Calculated properties

## α-alumina [R-3c], Be dopant on an Al site, charge state -1, Be relaxed off-center
DFT-PBEsol results
on-site force constant of Be along the softest direction: 4.4 eV/Å²
on-site force constant of Be along the intermediate principal axis: 14.6 eV/Å²
on-site force constant of Be along the stiffest direction: 14.6 eV/Å²

## Co3Si [P63/mmc]
r2SCAN+rVV10//rev-vdW-DF2 results
remark: only collinear orders in a small cell were searched
M_tot per f.u.: 3.88 Bohr magnetons
maximum atomic magnetic moment μ_max: 1.33 Bohr magnetons

## cubic ruthenium (Ru) [Fm-3m], tensile axis ∥ [100], all other σ_ij = 0
RPBE results
remark: past the first instability in r2SCAN
σ_true (tension, ε = 7.5%): 22.0 GPa
σ_true (tension, ε = 10%): 28.2 GPa
σ_true (tension, ε = 12.5%): 33.7 GPa
σ_true (tension, ε = 15%): 38.2 GPa
σ_true (tension, ε = 17.5%): 41.4 GPa
σ_true (tension, ε = 20%): 43.3 GPa

## orthorhombic NiNbAs2 [Pnma], r2SCAN-relaxed structure, b < a < c
HSE06 + Boltzmann transport with a constant mean free path results
remark: the same calculation in r2SCAN missed its lab check
295 K Hall concentration (unsigned, from the mean Hall coefficient): 1.62 ×10²² cm⁻³
μ_H(295 K) per nm of mean free path: 1.50 cm² V⁻¹ s⁻¹

## free-standing ZrO2 slab (parent phase: polar orthorhombic Pca21, orientation: (101), cation layers: 8), polar axis c, in-plane lattice relaxed, with areas as cut, with 1 × (OH⁻ added on the positive face and H⁺ added on the negative face) per 37 Å² cell
r2SCAN on r2SCAN+rVV10 geometries results
remark: not checked against measurements
γ_surf (mean of both faces, relative to the crystal and free H2O at 0 K): 1.14 J/m^2
E − E_ref (ref.: bulk monoclinic P21/c with isolated H2O at 0 K): 378.8 meV per cation
ΔE_bulk of the parent phase relative to the m-phase (P21/c): 50.0 meV per cation

## amorphous InGaZnO4 with 6.9 OH groups/nm², F atom (in F6Mo; bonded to Mo, and to In of the surface; one of 2 alike) of reacted MoF6 (turned into F6MoO (with O from the slab, on In and Zn)), 0.86 nm⁻² coverage
PBEsol ΔSCF on r2SCAN+rVV10 geometries results
remark: not checked against measurements; one small patch, and a learned potential made the glass; the surface is metastable, as it has a lower form; other products may be lower
ΔBE(F 1s) vs. F bonded to Mo in MoF6(g): -3.57 eV

## Zr(O2)(H2O)6²⁺ (aq), dodecahedral, singlet, ligand bound by 2 O; ligand, in any protonation state: peroxide
ωB97M-V/SMD//B3LYP-D4 with 12 explicit outer waters results
total intrinsic atomic orbital (IAO) charge on the outer waters: 0.62 e

## bare RuAl(110) surface, C atom (bonded to 2 H and 2 C; C-C 1.48 to 1.52 Å) of intact adsorbed Ru(EtCp)2, 1.00 nm⁻² coverage
PBEsol ΔSCF on r2SCAN+rVV10 geometries results
remark: not checked against measurements; partly dissociated, with a bond stretched by over 18%; at best metastable, as a reacted form is lower
core-level C 1s binding-energy shift (relative to C bonded to 2 H and 2 C in gaseous Ru(EtCp)2, after adding the adsorbate-free surface's work function): -0.54 eV

## CH3C/θ-CuAl2(001), Al-terminated surface, supercell area of 1.46 nm²
rev-vdW-DF2 results
eΦ at an adsorbate coverage of 0.7 per nm²: 4.05 eV
average Bader charge per adsorbate at a coverage of 0.7 nm⁻²: -1.98 e
eΦ at an adsorbate coverage of 2.7 per nm²: 4.06 eV
average Bader charge per adsorbate at a coverage of 2.7 nm⁻²: -2.03 e

## amorphous SiO2 with 4.1 OH per nm², reaction C4H11O3Si* + H* → Si(nBu)(OH)3 at a full inhibitor layer of butyltrihydroxysilane (bound by Si(nBu)(OH)3 + H* → SiC4H11O2* + H2O; 2.8 per nm²), 1.45 nm² cell
rev-vdW-DF2//r2SCAN+rVV10 results
remark: r2SCAN+rVV10 missed its lab check on layers' densities and losses; a higher saddle may lie on the way; one patch of a glass that a learned potential made; the saddle covers only part of the step; the slab has a lower form
activation energy (E_act): 1.64 eV

## 4H-silicon carbide, Ni interstitial, 4H polytype, charge +2, spin 1, about C3v symmetry, nucleus: C with 4 Si at 1.91 to 1.95 Å and 1 Ni at 2.26 Å, 2.26 Å from the atom with the most spin, mean of 3 alike
DFT-HSE06 results
carbon-13 contact hyperfine coupling: 22.1 MHz
dipolar ¹³C hyperfine coupling constant T (A∥ = a_iso + 2T): 5.37 MHz
site spin magnetisation (Voronoi-cell integration): 0.084 electrons
l = 0 projected spin population in the atom's PAW sphere: 0.008 electrons
local p-channel spin population (PAW-sphere projection): 0.047 electrons

## the aqueous cleavage of the Ge-O bond of GeCl(OH)2-OGeH3 (a cluster model of GeO2) by H2O2 (keeping its O-O bond), 3 further explicit waters, etchant at 1 mol/L, associative path
r2SCAN-D4/SMD//B3LYP-D4 results
remark: this method missed its lab check; the change with temperature is unreliable
lg(k/s⁻¹) per bond from Eyring theory at 80 °C and c(etchant) = 1 mol/L: 5.0

## amorphous In-Ga-Zn oxide (In:Ga:Zn = 10:1:1), O atom (bonded to 2 In and 1 Ga; 1.62 Å from the defect) at interstitial H (charge +1; as a hydroxyl; nearest metals Zn at 2.4 Å, In at 2.6 Å, Ga at 2.6 Å, In at 2.7 Å and In at 2.8 Å)
DFT-r2SCAN results
remark: not checked against measurements; a learned potential made the glass; without the cell's charged background, about 0.2 eV higher per unit of positive charge; with the core hole its sign may differ
O 1s BE shift (initial state only) vs. mean O BE of the defect-free film: 0.43 eV
O 1s binding energy shift in the initial-state approximation, relative to the same atom without the defect: 0.44 eV

## amorphous InZnO_x (In/Zn = 1/1), O atom (bonded to 3 In and 1 Zn; 2.81 Å from the defect) at an O vacancy (charge 0; the missing O was bonded to 3 In and 1 Zn; nearest metals Zn at 1.8 Å, In at 2.0 Å, In at 2.5 Å, In at 2.7 Å and Zn at 2.8 Å)
DFT-r2SCAN results
remark: not checked against measurements; a learned potential made the glass; with the core hole its sign may differ
O 1s BE shift (initial state only) vs. mean O BE of the defect-free film: -0.22 eV
O 1s binding energy shift in the initial-state approximation, relative to the same atom without the defect: 0.27 eV

## wurtzite Ga0.75Sc0.25N with 2.08% In on the cation sublattice, fully relaxed, single Ga35Sc12InN48 SQS, single domain
DFT (LDA) results
remark: not checked against measurements
C11: 300 GPa
C12: 145 GPa
C13: 125 GPa
C33: 268 GPa
C44: 78 GPa

## clean Si(100)-p(2×2) with buckled dimers, one impact of a neutral 75 eV Ar atom, normal incidence, aimed 0.1 Å from the topmost Si atom, impact parameters 0.10 Å to top-layer Si and 1.82 Å to Si lying 1.4 Å below the top, slab temperature 0 K
r2SCAN molecular dynamics results
remark: not checked against measurements; one trajectory, not a mean
number of the slab's bonds left broken (between the atoms that remain, after relaxing): 15
number of new bonds in the slab (between the atoms that remain, after relaxing): 26

## gaseous ZnMe(OtBu), name: (tert-butoxo)(methyl)zinc
ωB97M-V//ωB97X-D3(BJ) results
remark: not checked against measurements; the ion is at best metastable
adiabatic EA: -0.21 eV
vertical detachment energy of the anion: 0.79 eV

## bare Co(0001), HfCl4 adsorbed on a full inhibitor layer of ethanol (bound by EtOH → C2H5O* + ½ H2; 5.4 per nm²), 1.47 nm² cell
rev-vdW-DF2//r2SCAN+rVV10 results
remark: not checked against measurements; it binds more strongly between the inhibitors
non-dissociative adsorption energy (negative if bound): -0.32 eV

## bare Mo(110), MoO2Cl2 adsorbed on a full inhibitor layer of benzenethiol (bound by PhSH → C6H5* + S* + ½ H2; 2.0 per nm²), 1.54 nm² cell
r2SCAN+rVV10 results
shortest adsorbate–surface O–Mo distance (O of the adsorbate, Mo of the surface): 2.07 angstrom
shortest Mo–S distance between the molecule and an inhibitor (Mo in the molecule, S in the inhibitor): 2.45 angstrom
z-position of the precursor Mo relative to the top heavy atom of the undisturbed layer: 0.7 angstrom
net molecular charge in the adsorbed state (Bader partitioning): -1.00 e

## baddeleyite-type hafnium oxide, oxygen divacancy, charge -3, spin 1/2, on the O site with 4 Hf at a mean 2.20 Å and the O site with 4 Hf at a mean 2.20 Å, about Ci symmetry, nucleus: Hf with 5 O at 2.09 to 2.38 Å, 3.17 Å from the atom with the most spin, mean of 2 alike
r2SCAN on HSE06 geometries results
site spin magnetisation (Voronoi-cell integration): 0.119 electrons

## orthorhombic nickel monosilicide (NiSi) [Pnma], N at a vacancy trap on the Ni sublattice, N coordinated by 3 Si and 1 Ni
RPBE on rescaled r2SCAN geometries results
remark: not checked against measurements
ZPE-uncorrected E_bind(N_i–vacancy) with attraction taken as positive: 1.81 eV
N–vacancy binding energy (relative to interstitial N, positive for attraction, with r2SCAN ZPE correction): 1.81 eV

## wurtzite aluminum nitride [P6_3mc], Fe dopant on an Al site
DFT-r2SCAN results
unpaired-electron count n_unp at a net charge of +2: 3
unpaired-electron count n_unp at a net charge of +1: 4
unpaired-electron count n_unp at a net charge of 0: 5
unpaired-electron count n_unp at a net charge of -1: 4
local magnetic moment on the Fe atom in charge state +2, within its PAW sphere: 2.67 Bohr magnetons
local magnetic moment on the Fe atom in charge state +1, within its PAW sphere: 3.35 Bohr magnetons

## otherwise clean Si(001)-2×1, with its top layer of Ge, reaction SiCl3* → SiCl2* + Cl* (decomposition of an adsorbed fragment; the group's Cl moves to a surface Ge atom that is two bonds from its site, and its Si atom bonds to a surface Ge atom that is two bonds from its site) at the two atoms of one dimer (Ge-SiCl3 and Ge-Cl), 2.36 nm² cell
HSE06-D3(BJ)//r2SCAN+rVV10 results
remark: not checked against measurements; a state with two lone dangling bonds may have a lower, spin-polarized form
reaction energy: 0.33 eV

## C54 TiSi2 [Fddd], Ni on Ti's site
DFT-PBEsol results
remark: not checked against measurements
formation energy relative to the unstrained crystal at -1.5% hydrostatic volume strain: -75 meV
formation energy relative to the unstrained crystal at +1.5% hydrostatic volume strain: 69 meV
formation energy shift under -2% in-plane biaxial strain on (001): -246 meV
formation energy shift under +2% in-plane biaxial strain on (001): 128 meV
formation energy change ΔE_form (uniaxial stress ∥ [100], -1% strain): -66 meV
formation energy change ΔE_form (uniaxial stress ∥ [100], +1% strain): 53 meV

## sliding α-In2Se3 vdW bilayer (outer cation planes fourfold coordinated, initial stacking AbBcA BaCcB, final stacking AbBcA CbAaC), under a normal load of 0.5 GPa, stacking sequence read from the bottom, uppercase = anion
optB86b-vdW results
remark: not checked against measurements; a layer's own planes slip at some shifts, so it may keep its form only by symmetry; sensitive to the choice of valence shells
max. interlayer shear stress: 465 MPa

## hexagonal Sn2K [P6_3/mmc], r²SCAN geometry
PBEsol + Boltzmann transport with a constant mean free path results
remark: the same calculation in r2SCAN missed its lab check
295 K Hall concentration (unsigned, from the mean Hall coefficient): 4.09 ×10²² cm⁻³
μ_H(295 K) per nm of mean free path: 0.886 cm² V⁻¹ s⁻¹

## hcp Ru(0001) / 4 atomic planes of bcc Ta(110) / hcp Ru(0001) junction, bottom-up layer order, 11:9:11 surface meshes in the common cell, largest strain 0.1%, in-plane misorientation of close-packed rows 5° between layers 1 and 2 and 5° between layers 2 and 3
r2SCAN + Landauer transport results
remark: this method missed its lab check on sharp joins of pure metals; an idealized interface
area-normalized resistance: 1.32 fΩ m²
mean electron reflection probability: 69.0 %
conductance per area from the Landauer formula: 0.5233 ×10¹⁵ S/m²

## MoOCl4_ads → MoOCl3_ads + Cl_ads on silicon-terminated tetragonal MoSi2(112)
RPBE//rev-vdW-DF2 results
remark: this method puts whole depositions too far uphill; the surface itself rearranges
surface reaction energy ΔE, each adsorbate in its own cell: -1.09 eV

## isolated neutral Rb–Hg atom pair, lowest unrestricted SCF solution located
scalar-relativistic r2SCAN results
spin-squared expectation value ⟨S²⟩ at 2.4 Å: 0.75
spin-squared expectation value ⟨S²⟩ at 2.6 Å: 0.75
spin-squared expectation value ⟨S²⟩ at 2.8 Å: 0.75
spin-squared expectation value ⟨S²⟩ at 3 Å: 0.75
spin-squared expectation value ⟨S²⟩ at 3.25 Å: 0.75
spin-squared expectation value ⟨S²⟩ at 3.5 Å: 0.75

## bare TiN(100), reaction Ru(EtCp)2 → C14H17Ru* + H* (by C-H scission, on the surface's metal atoms; Ru(EtCp)2 = bis(ethylcyclopentadienyl)ruthenium) at a full inhibitor layer of trimethoxy(phenyl)silane (bound by SiPh(OMe)3 → SiC8H11O2* + CH3O*; 1.1 per nm²), less one molecule per cell,, 1.78 nm² cell
optB88-vdW//r2SCAN+rVV10 results
remark: not checked against measurements; from a constrained structure, not a true saddle; other bonds change too
transition-state energy referenced to the reactants at infinite separation: -0.16 eV
transition-state energy relative to the adsorbed state: 1.20 eV
change in transition-state energy on inhibition, inhibited minus uninhibited, most favourable site on each surface: -0.37 eV

## amorphous InZnO_x (In/Zn = 1/3), O atom (neighbours Zn at 1.87 Å (which has 3 O), Zn at 2.00 Å (5 O), Zn at 2.01 Å (4 O), In at 2.26 Å (6 O); 3.16 Å from the defect) at an O vacancy (charge 0; the missing O was bonded to 1 In and 3 Zn; nearest metals Zn at 1.7 Å, Zn at 1.8 Å, In at 2.0 Å, Zn at 2.4 Å and In at 3.3 Å), broadening of 1 eV, energy axis shifted so the ZnO peak matches experiment
LAK with a full core hole on r2SCAN geometries results
remark: such values missed their lab check; a learned potential made the glass
photon energy at which the O K-edge absorption cross section first reaches 0.25 Mb: 531.57 eV
center of gravity of the O K-edge absorption from 528 to 548 eV: 538.66 eV
O K-edge XANES peak energy (peak 1 of 3): 533.9 eV
position of the 2nd of 3 oxygen K-edge absorption peaks: 536.6 eV
O K-edge absorption peak energy (3rd of 3 peaks): 539.8 eV

## 3-layer InSe with AbbA BccB CaaC stacking, site letters run upward, cations lowercase and anions uppercase, doped between two symmetric gate electrodes, Fermi statistics at 300 K, nuclei fixed
DFT (LDA) results
remark: not checked against measurements
n_1/n_tot (layers numbered from the bottom) at electron doping n_tot = 1×10¹³ cm⁻²: 0.31
n_2/n_tot (layers numbered from the bottom) at electron doping n_tot = 1×10¹³ cm⁻²: 0.35
n_3/n_tot (layers numbered from the bottom) at electron doping n_tot = 1×10¹³ cm⁻²: 0.34
n_1/n_tot (layers numbered from the bottom) at electron doping n_tot = 3×10¹³ cm⁻²: 0.32
n_2/n_tot (layers numbered from the bottom) at electron doping n_tot = 3×10¹³ cm⁻²: 0.34
n_3/n_tot (layers numbered from the bottom) at electron doping n_tot = 3×10¹³ cm⁻²: 0.34